First-principles data

Crystal	Space group	Case	Theory	Remark	Result
one Ca atom on free-standing monolayer 1H-MoSe2 with one Se vacancy in the upper face	-	where it lands from below	r2SCAN+rVV10	-	q$_{Bader}$(Ca) 1.48 e; Hirshfeld moment on Ca 0.00 μ_B; total spin moment of the cell 2 μ_B; shortest Ca–Se distance d$_{min}$ 2.71 Å; shortest Ca–Mo distance d$_{min}$ 3.40 Å
ScRh3C	Pm-3m	r2SCAN structure	r2SCAN meta-GGA	its Fermi surface is small, so slight doping could change this greatly	ballistic-limit conductance per cross-sectional area, current crossing the (001) plane 0.0455 ×10¹⁵ S/m²; ballistic-limit conductance per cross-sectional area, current crossing the (110) plane 0.0414 ×10¹⁵ S/m²; ballistic-limit conductance per cross-sectional area, current crossing the (111) plane 0.0414 ×10¹⁵ S/m²